Calculated properties

An O vacancy with one H 2.9 Å away (charge 0; as H on metal; the missing O was bonded to 1 Ga and 3 Zn; the metals nearest to the vacant site are Zn at 1.7 Å, Zn at 1.9 Å, Ga at 3.4 Å, Zn at 3.4 Å and Ga at 3.6 Å) in non-crystalline Ga-Zn oxide of metal composition Ga:Zn = 1:2 was studied in DFT-HSE06 (remark: not checked against measurements; a learned potential made the glass), where its energy of charge state q minus the mean energy of states q−1 and q+1 (q is never stable when positive) equals 1.34 eV.
Within DFT-HSE06, interstitial H (charge 0; as H on metal; nearest metals Zn at 1.8 Å, Zn at 1.9 Å, Zn at 2.8 Å, Zn at 3.1 Å and Ga at 3.3 Å) in non-crystalline Ga-Zn oxide of metal composition Ga:Zn = 2:1 (remark: not checked against measurements; a learned potential made the glass) is found to have an energy relative to the average of the two neighboring charge states, positive if this configuration is never stable, with only the hydride counted at -1 of 2.06 eV.